| Crystal | Symmetry | System | Theory | Remark | Result |
|---|---|---|---|---|---|
| SbSe2 | C2/m, No. 12 | isolated sheet, layer count 4 | TASK | - | ionization potential 4.9 eV |
| Zr-Cu-Ni-Ga compound Zr8CuNiGa2 | P422, No. 89 | - | r2SCAN+rVV10 | - | ΔEf -0.4 eV per atom |
| Mn-Fe compound Mn3Fe4 | C2/m, No. 12 | (110) facet, 3.8 Å thick film | DFT-HSE06 | - | DOS within ~0.2 eV of EF 0.374 states/eV per atom; spin polarization near the Fermi level -34.43 %; highest spin magnetic moment among all atomic sites 3.823 Bohr magnetons |
| palladium selenide (Pd2Se3) | Cmcm, No. 63 | isolated sheet, layer count 2 | revTPSS | - | ionization potential 4.7 eV |
| strontium chromium tantalum oxide (Sr2CrTaO6) | I4/m, No. 87 | neutral oxygen vacancy defect (Vac_O) (6-fold site), 30 atoms/cell | DFT-HSE06 | not the ground state | theoretical width of the largest electronic gap close to EF 1.121 eV; theoretical HOMO-LUMO energy gap ΔEHL 1.121 eV; net spin magnetization integrated over the cell 9 Bohr magnetons; highest spin magnetic moment among all atomic sites 2.900 Bohr magnetons |
| Ge3Si2C(100) surface | I-4m2, No. 119 | 5.5-Å-thick slab passivated with hydrogen | DFT-PBEsol | - | ionization potential 4.1 eV |
| Ag-Al compound Ag2Al | P-62m, No. 189 | neutral aluminum-on-silver antisite (Al_Ag) (12-fold site), supercell size: 27 atoms, chemical potential limit: Al-rich | DFT-r2SCAN | - | formation energy E_f 0.5 eV |
| iron silver sulfide (Fe2AgS3) | P21/c, No. 14 | (010) facet, 9.2 Å thick film | DFT-HSE06 | doubtful | E_vac − EF 5.9 eV |
| Rh-Ni compound Rh4Ni | Immm, No. 71 | (001) facet, 6.6 Å thick film | DFT-r2SCAN | doubtful | net magnetization 0.9 μB/atom |
| Ni-Bi compound NiBi | Cmcm, No. 63 | manganese dopant on a nickel site (Mn_Ni), sublattice concentration 1/12 | BEEF-vdW | - | DOS within ~0.4 eV of EF 0.657 states/eV per atom; spin polarization near the Fermi level -7.31 %; net spin magnetization integrated over the cell 4.05 Bohr magnetons; highest spin magnetic moment among all atomic sites 3.568 Bohr magnetons |
| NbNiGe | I4/mmm | (001) surface, 12.9 Å film | r2SCAN-L | doubtful: it includes the strain energy of another functional's geometry | E_surf 1.9 J m⁻² |
| Ti-Ta-Mo-Ir compound TiTaMoIr | - | thin film exposing the (110) face, thickness ≈ 9 Å, Ni substituted for the outermost Ir | DFT-PBEsol | - | average nearest-neighbor distance ⟨dNN⟩ 2.587 Å; separation of the outermost nuclei along the surface normal 6.529 Å; dNN between a substituted site and the rest of the film 2.492 Å |
| zirconium niobium selenide (ZrNbSe4) | P2/m, No. 10 | isolated sheet, layer count 2 | r2SCAN+D3(BJ) | - | cleavage energy Ecl 0.5 J m⁻² |
| Zr-Pd-Au compound ZrPd14Au | P4/mmm, No. 123 | neutral palladium vacancy defect (Vac_Pd) (site 3 of 5), 32-atom host supercell, chemical potentials taken from the elemental phases | DFT-PBEsol | - | formation energy E_f 1.7 eV |
| Co4CuAl5 | P4/mmm | - | DFT-PBEsol | - | bulk elastic modulus 178 GPa |
| La2ZnVO6 | R-3 | (11-20) surface, 11.1 Å film | DFT-PBEsol | doubtful: the result may have an error that comes from the set-up or the analysis | highest spin magnetic moment among all atomic sites 1.003 Bohr magnetons |
| WMoS2Te2 | P2/m, No. 10 | isolated sheet, layer count 3 | r2SCAN+D3(BJ)-ATM | - | theoretical electronic band gap 0.4 eV |
| monoclinic InNbO4 | - | nickel dopant on an indium site (Ni_In), sublattice concentration 1/4 | DFT-HSE06 | - | net spin magnetization integrated over the cell 3 Bohr magnetons; highest spin magnetic moment among all atomic sites 2.160 Bohr magnetons |
| beryllium selenide (BeSe) | P-3m1, No. 164 | sulfur dopant on a selenium site (S_Se), sublattice concentration 1/18 | rMS-RPBEl | doubtful: it includes the strain energy of another functional's geometry | substitutional energy -0.4 eV |
| Y-Pt-In compound Y3PtIn5 | P31m, No. 157 | mercury dopant on an indium site (Hg_In) (9-fold site), sublattice concentration 1/15 | DFT-r2SCAN | - | DOS within ~0.4 eV of EF 0.298 states/eV per atom |
| Ga5As3Se3 | Pmm2, No. 25 | germanium dopant on an arsenic site (Ge_As) (site 1 of 2), sublattice concentration 1/12 | rVV10 | - | substitutional energy 0.9 eV |
| Pd2P | P31m | - | DFT-PBEsol | - | unit-cell parameter a 6.393 Å; lattice constant c 3.559 Å |
| Ca2TiRh4As3 | P-4m2 | Sb substituting for As (4-fold site), 1 in 9 | PET-OMat-S (machine-learned potential) | - | substitutional energy 0.4 eV |
| strontium palladium germanide (SrPd2Ge2) | I4/mmm, No. 139 | (100) facet, 8.7 Å thick film | DFT-r2SCAN | - | E_surf 1.0 J m⁻² |